AgGaSnSe$_{4}$ (No. 82) by r2SCAN+rVV10 -> square root of the per-axis mean-square displacement (MSD) of Ag at 0 K 0.053 Å, square root of the per-axis mean-square displacement (MSD) of Ga at 0 K 0.047 Å, square root of the per-axis mean-square displacement (MSD) of Sn at 0 K 0.040 Å, square root of the per-axis mean-square displacement (MSD) of Se at 0 K 0.046 Å
Mg2Ta2VO8 (C2/c) by r2SCAN+U -> square root of the per-axis mean-square displacement (MSD) of Mg at 0 K 0.050 Å, square root of the per-axis mean-square displacement (MSD) of Ta at 0 K 0.028 Å, square root of the per-axis mean-square displacement (MSD) of V at 0 K 0.040 Å, square root of the per-axis mean-square displacement (MSD) of O at 0 K 0.054 Å
Ca$_{2}$MgSe$_{3}$ (No. 71) by DFT-r2SCAN -> square root of the per-axis mean-square displacement (MSD) of Ca at 0 K 0.051 Å, square root of the per-axis mean-square displacement (MSD) of Mg at 0 K 0.070 Å, square root of the per-axis mean-square displacement (MSD) of Se at 0 K 0.044 Å
ordered Mg$_{0.5}$Zn$_{0.5}$SiO$_{3}$ (No. 15) by DFT-r2SCAN -> square root of the per-axis mean-square displacement (MSD) of Mg at 0 K 0.051 Å, square root of the per-axis mean-square displacement (MSD) of Zn at 0 K 0.042 Å, square root of the per-axis mean-square displacement (MSD) of Si at 0 K 0.040 Å, square root of the per-axis mean-square displacement (MSD) of O at 0 K 0.055 Å
kagome iron monogermanide by DFT-r2SCAN -> square root of the per-axis mean-square displacement (MSD) of Fe at 0 K 0.040 Å, square root of the per-axis mean-square displacement (MSD) of Ge at 0 K 0.041 Å
SrO2 (C2/c) by DFT-r2SCAN -> square root of the per-axis mean-square displacement (MSD) of Sr at 0 K 0.040 Å, square root of the per-axis mean-square displacement (MSD) of O at 0 K 0.064 Å
SrAl$_{4}$O$_{7}$ (strontium dialuminate) (No. 15) by DFT-r2SCAN -> square root of the per-axis mean-square displacement (MSD) of Sr at 0 K 0.041 Å, square root of the per-axis mean-square displacement (MSD) of Al at 0 K 0.044 Å, square root of the per-axis mean-square displacement (MSD) of O at 0 K 0.057 Å
BaRhF$_{5}$ (No. 19) by DFT-r2SCAN -> square root of the per-axis mean-square displacement (MSD) of Ba at 0 K 0.039 Å, square root of the per-axis mean-square displacement (MSD) of Rh at 0 K 0.034 Å, square root of the per-axis mean-square displacement (MSD) of F at 0 K 0.064 Å
NiSb2F12 (P-1) by r2SCAN+U+rVV10 -> square root of the per-axis mean-square displacement (MSD) of Ni at 0 K 0.042 Å, square root of the per-axis mean-square displacement (MSD) of Sb at 0 K 0.035 Å, square root of the per-axis mean-square displacement (MSD) of F at 0 K 0.065 Å
MgZnSi2P4 (I-4) by DFT-r2SCAN -> square root of the per-axis mean-square displacement (MSD) of Mg at 0 K 0.058 Å, square root of the per-axis mean-square displacement (MSD) of Zn at 0 K 0.047 Å, square root of the per-axis mean-square displacement (MSD) of Si at 0 K 0.048 Å, square root of the per-axis mean-square displacement (MSD) of P at 0 K 0.048 Å
AlCrO$_{3}$ (No. 148) by r2SCAN+U -> square root of the per-axis mean-square displacement (MSD) of Al at 0 K 0.041 Å, square root of the per-axis mean-square displacement (MSD) of Cr at 0 K 0.034 Å, square root of the per-axis mean-square displacement (MSD) of O at 0 K 0.048 Å
Cs$_{2}$LiPO$_{4}$ (No. 36) by DFT-r2SCAN -> square root of the per-axis mean-square displacement (MSD) of Cs at 0 K 0.046 Å, square root of the per-axis mean-square displacement (MSD) of Li at 0 K 0.082 Å, square root of the per-axis mean-square displacement (MSD) of P at 0 K 0.046 Å, square root of the per-axis mean-square displacement (MSD) of O at 0 K 0.066 Å